Calculated properties

Ta_Cu at the 1/2⟨110⟩ edge dislocation in Cu [No. 225] (Burgers vector b = 1/2⟨110⟩, ξ = ⟨112⟩, glide on (111), linear defect density of 1 per 8.7 Å) was studied in DFT (PBEsol) (remark: the same calculation in r2SCAN missed its lab check), where its binding energy to the dislocation (positive if they attract) equals 0.32 eV.
The point defect $\mathrm{Se_{O}}$ in ZnInGaO$_{4}$ [No. 160] (ordered model, neutral defect, O site with 1 Ga and 3 Zn nearest neighbors, orientational average) was studied in PBEsol (partly with r2SCAN force constants) + T-matrix and Boltzmann transport (remark: the same calculation in r2SCAN missed its lab check; the real, disordered material conducts heat much less well), where its lattice thermal conductivity at 300 K (1e17 defects/cm³) equals 23.2 W/(m K), its lattice thermal conductivity at 300 K (1e18 defects/cm³) equals 23.1 W/(m K), its lattice thermal conductivity at 300 K (1e19 defects/cm³) equals 22.1 W/(m K), its lattice thermal conductivity at 300 K (1e20 defects/cm³) equals 18.0 W/(m K) and its lattice thermal conductivity at 300 K (1e21 defects/cm³) equals 11.0 W/(m K).
substrate-free 1L-SnO with one adsorbed Au atom was studied in HSE06 hybrid DFT, where its highest stable charge equals 1 e and its lowest stable charge equals -1 e.
adsorption system of HfCl$_{4}$ on hydroxylated Y$_{2}$O$_{3}$(111) (bixbyite), 3.1 bridging OH nm^-2 (adsorbed as the whole molecule, 0.52 per square nanometre) was studied in r2SCAN+rVV10 (remark: at best metastable, as a reacted form is lower in r2SCAN+rVV10; a bond of the surface opens), where its deformation energy of the surface equals 3.99 eV, its deformation energy of the adsorbate equals 2.70 eV, its interaction energy of the deformed adsorbate and surface equals -10.33 eV, its nonlocal dispersion term of the adsorption energy equals -0.53 eV, its zero-point energy change on adsorption equals 0.02 eV and its highest harmonic wavenumber of the adsorbate equals 326 cm-1.
gaseous LaH2(NH2) (name: amidodihydridolanthanum) was studied in ωB97X-D3(BJ), where its Hirshfeld charge on the La atom equals 0.87 e, its Hirshfeld charge on each lone H on the central La equals -0.29 e and its Hirshfeld charge on the amido ligand equals -0.28 e.
Within r2SCAN+rVV10, a free-standing (111) slab of monoclinic (P21/c) ZrO$_{2}$ with 5 cation layers (each face losing 2 O per 49 Å² and gaining 2 F for every O lost) (remark: not checked against measurements) is found to have a mean bond length of F bound to 1 cation (at the surface) of 1.91 Å, a mean Bader charge of F bound to 1 cation (at the surface) of -0.69 e, a mean bond length of F bound to 2 cations (at the surface) of 2.14 Å, a mean Bader charge of F bound to 2 cations (at the surface) of -0.76 e, a mean bond length of O bound to 3 cations (at the surface) of 2.13 Å and a mean Bader charge of O bound to 3 cations (at the surface) of -1.30 e.
Within r2SCAN+rVV10//rev-vdW-DF2, the surface reaction SiH$_{3}$OH_ads → SiH$_{3}$_ads + OH_ads on tetragonal WSi$_{2}$(112), Si termination (remark: the same calculation in rev-vdW-DF2 missed its lab check) is found to have an activation barrier from the adsorbed reactant of 0.49 eV and an energy of the transition state relative to the gas-phase reactant of -0.23 eV.
Within RPBE-D3//r2SCAN+rVV10, ZrCl4 adsorbed on 4H-SiC(0001), with one OH on each top Si atom (coverage 1.02 per nm², intact) (remark: not checked against measurements; an idealized termination) is found to have an adsorption energy (negative if bound) of -0.41 eV.
Within r2SCAN meta-GGA, hydrogen at the coincidence-lattice interface of iridium (111) with the nitrogen-terminated (111) face of TiN (site of lowest segregation energy, one solute atom per 1.02 nm², near-coincidence match of 16:13 surface cells, in-plane rotation 13.9°, misfit accommodated by straining TiN 0.8% and 0.8%) (remark: an idealized interface, with no sites tried inside the TiN) is found to have a shortest H-Ir distance from the solute of 1.69 Å, a shortest H-N distance from the solute of 2.32 Å, a Bader charge of the H solute of -0.06 e and a Voronoi volume of the H solute of 14.7 Å³.
Within CCSD(T)//ωB97X-D3(BJ), gaseous RuO(OH) (name: hydroxooxoruthenium) (remark: not checked against measurements; a ground state's spin is unsure) is found to have a vertical ionization energy of 8.37 eV, an adiabatic ionization energy of 8.37 eV, a vertical electron affinity of 1.58 eV, an adiabatic electron affinity of 1.77 eV and an anion vertical detachment energy of 1.80 eV.
One CO molecule in organosilicate glass (SiCOH) with CH3/Si = 1/3 (Si$_{30}$C$_{10}$O$_{55}$H$_{30}$ model) (diffusion bottleneck in a single cell, Si11O11 ring, centred 1.73 Å from the closest atom of the pristine glass, closest contact O···H at 2.29 Å) was studied in r2SCAN+rVV10 (remark: not checked against measurements; the glass is a bond-switching model), where its barrier to permeation (highest point of the easiest path through the glass, relative to the free gas) equals 0.51 eV, its barrier to diffusion (highest point of the easiest path through the glass, relative to the lowest site) equals 0.79 eV and its zero-point correction to the barrier to permeation equals 0.04 eV.
atomic Cl adsorbed on hydroxylated β-Ga2O3(010), with 5.8 terminal OH and 5.8 bridging OH per nm² (coverage of 0.73 nm⁻²) was studied in RPBE-D3//r2SCAN+rVV10 (remark: not checked against measurements), where its adsorption energy (negative if bound) equals -0.82 eV and its adsorption energy (against half a free Cl2 molecule) equals 0.47 eV.
one Hf atom on free-standing monolayer graphene with a pore from four removed atoms (one C and its three nearest neighbours) edged by 6 atoms each bearing one H was studied in RPBE on r2SCAN+rVV10 geometries (remark: not checked against measurements; assumes that the spin changes freely; leaving the opening costs more; a lower state that displaces an atom of the sheet isn't counted), where its barrier to pass through the sheet from its deepest site equals 0.40 eV.
Within r2SCAN meta-GGA, the point defect $\mathrm{Cu_{i}}$ in trigonal LiNbO$_{3}$ is found to have a Bader charge of the Cu atom (defect charge +5) of 1.53 e.
a platinum-electrode MIM stack, Pt(111)/a-HfO$_{2}$/Pt(111) (heterointerface 2) was studied in DFT (PBEsol) (remark: one small model of the interface; the same calculation in HSE06 failed its lab check), where its electron barrier from the Fermi level to the oxide's CBM equals 2.53 eV.
Within B2GP-PLYP-D3(BJ)//ωB97X-D3(BJ), gaseous Ga(NEtMe)2 (name: bis(ethylmethylamido)gallium) (remark: not checked against measurements) is found to have a vertical ionization energy of 6.86 eV, an adiabatic ionization energy of 5.77 eV, a vertical electron affinity of 0.94 eV, an adiabatic electron affinity of 1.60 eV and an anion vertical detachment energy of 1.94 eV.
Sn on Ga's site at the extrinsic stacking fault on (111) in GaAs [F-43m] (charge +1, relative to its site in the bulk on the polar fault's lower-energy side) was studied in r2SCAN (VASP) (remark: not checked against measurements; uncertain by about 0.005 eV from the potential step across the fault), where its site energy (1.2 Å from the fault's middle towards the anion face, in cubic stacking) equals -0.012 eV, its site energy (2.0 Å from the fault's middle towards the cation face, in hexagonal stacking) equals -0.029 eV, its site energy (4.5 Å from the fault's middle towards the anion face, in hexagonal stacking) equals -0.026 eV, its site energy (5.3 Å from the fault's middle towards the cation face, in cubic stacking) equals -0.014 eV and its site energy (8.6 Å from the fault's middle towards the cation face, in cubic stacking) equals -0.001 eV.
the aqueous species Fe(C$_{5}$H$_{9}$NO$_{2}$)(OH)(H$_{2}$O)$_{4}$²⁺ (octahedral, sextet, ligand bound by 1 carboxyl O, protonated at amine N; ligand, in any protonation state: L-prolinate) was studied in ωB97M-V/SMD//B3LYP-D4 with 12 explicit outer waters, where its total intrinsic atomic orbital charge on the outer waters equals 0.44 e.
Within LDA + Kubo-Greenwood on PBEsol geometries, amorphous Ru35Si65 (melt-quenched, atoms at rest) (remark: the same calculation in r2SCAN missed its lab check on glasses; the true value may be far higher, owing to localization; such Si-rich glasses come out far too low; a learned potential made the glass) is found to have a residual resistivity of 608 μΩ cm.
Within rev-vdW-DF2, solid Ga2(NHtBu)2H4 (molecular crystal, space group Pccn, 4 formula units per primitive cell) is found to have a density of 1.425 g/cm³, a shortest lattice constant of 7.908 Å, a middle lattice constant of 10.002 Å and a longest lattice constant of 16.957 Å.
Within scalar-relativistic MP2, an isolated pair of neutral Li and Se atoms (lowest electronic state found, relative to the separate atoms) (remark: not checked against measurements) is found to have an interaction energy (0.1 Å apart) of 7175.7 eV, an interaction energy (0.125 Å apart) of 4988.2 eV, an interaction energy (0.15 Å apart) of 3616.1 eV, an interaction energy (0.2 Å apart) of 2059.6 eV, an interaction energy (0.25 Å apart) of 1277.7 eV and an interaction energy (0.3 Å apart) of 852.3 eV.
B-doped, O-deficient anatase TiO$_{2}$ (2 B_Ti + 1 V_O in 16 f.u.) (lowest-energy configuration in the search, zero-stress geometry, symmetry P$\bar{1}$) was studied in r2SCAN+rVV10 (remark: not checked against measurements), where its share of O in the valence band edge equals 0.97 and its share of Ti in the conduction band edge equals 0.97.
Within LAK + Boltzmann transport with a constant relaxation time, ScAg$_{2}$In [No. 225] (r²SCAN geometry) (remark: the same calculation in r2SCAN missed its lab check on Hall coefficients for a constant mean free path; the mean Hall coefficient's sign depends on the scattering that is assumed) is found to have an ordinary weak-field Hall coefficient at 295 K (negative if electron-like) of -0.800 ×10⁻¹⁰ m³/C.
Al$_{0.67}$Sc$_{0.33}$N in the flat-layer P6_3/mmc-type hexagonal structure (planarity imposed), 12.5% of cation sites occupied by Lu (fully relaxed, single Al$_{26}$Sc$_{16}$Lu$_{6}$N$_{48}$ SQS) was studied in r2SCAN+rVV10, where its volume per cation site equals 23.25 Å³ and its c/a ratio equals 1.255.